Calculated properties

Crystal & System & Functional & Remark & Result \\
\hline
amorphous HfO2 surface with OH at an areal density of 6.7 nm⁻² & F atom (bonded to C; one of 2 alike) of intact adsorbed CHF3, coverage 0.84 per nm² & PBEsol ΔSCF on r2SCAN+rVV10 geometries & not checked against measurements; one small patch, and a learned potential made the glass & ΔBE(F 1s) vs. F bonded to C in CHF3(g) -1.30 eV \\
bare RuAl(110) surface & F atom (bonded to Al and Ru of the surface) of reacted SiF4 (split into F3Si (on Ru) and F (on Al and Ru)), coverage 1.00 per nm² & RPBE ΔSCF on r2SCAN+rVV10 geometries & not checked against measurements; other products may be lower & F 1s XPS chemical shift referenced to F bonded to Si in the free SiF4 molecule after addition of the adsorbate-free surface's work function -5.58 eV \\